DFT results

1. perovskite-structured CaTiO₃, (001) film at -2% biaxial strain, space group Pm, pseudocubic axes a ≤ b, single domain at 0 K and fixed strain: DFT-LDA (remark: the same calculation in r2SCAN+rVV10 missed its lab check; seems to include a switch that may be irreversible; the cell is polar, so this may be a frozen ferroelectric's response; r2SCAN+rVV10 missed a lab check of how strain shifts anatase's soft mode; r2SCAN+rVV10 overestimates undoped CaTiO3's permittivity) polarization induced by 1 MV/cm (normal to the film, in the softer sense) 37.09 μC/cm², energy density stored at 1 MV/cm (normal to the film, in the softer sense) 3.42 J/cm³
2. Cd_i in amorphous Al₂O₃, q = +2, cell-to-cell mean: DFT (r2SCAN) (remark: a learned potential made the glass) Bader charge of Cd (at the start of migration) 1.31 e, net spin moment (at the start of migration) 0 μB, distance from Cd to its nearest atom (at the start of migration) 2.18 Å, strain energy of the glass (at the start of migration) 2.27 eV
3. gaseous SiFCl2I, name: dichlorofluoroiodosilane: ωB97X-D3(BJ) Si-F distance 1.583 Å, Si-Cl distance (center to ligand) 2.017 Å, Si-I distance 2.381 Å, Cl-Si-Cl angle 110 degrees, Cl-Si-F angle 108 degrees, Cl-Si-I angle 111 degrees
4. N-doped 3C-SiC (F-43m) with 6.25% of the C sites substituted (3.0×10²¹ cm⁻³), ordered array of charge-neutral dopants, undoped r2SCAN cell parameters, dopant point group -43m: DFT (r2SCAN) (remark: not checked against measurements) mean nearest-neighbor distance of N 1.911 Å, displacement of N from the lattice site 0.00 Å, mean nearest-neighbor distance of the replaced atom in the undoped host 1.887 Å